Formula & Symmetry & Case & Method & Remark & 600 K Seebeck coefficient when doped to 1e+18 carriers per cubic centimeter [μV K⁻¹] & 600 K Seebeck coefficient when doped to 1e+19 carriers per cubic centimeter [μV K⁻¹] & 600 K Seebeck coefficient when doped to 1e+20 carriers per cubic centimeter [μV K⁻¹] \\
\hline
trigonal AgAsSeO$_{6}$ & P312 & conduction-band electrons & r2SCAN + spin-orbit coupling & The undoped crystal's own electrons and holes change the coefficient by 10 μV/K or more up to 10¹⁹ per cm³ at 900 K, and the second set's often at heavier doping and lower temperature too. Those values hang on the gap, and on giving electrons and holes the same relaxation time. r2SCAN usually makes a gap too narrow. HSE06 gives these bands a gap of 1.97 eV & -454 & -269 & -104 \\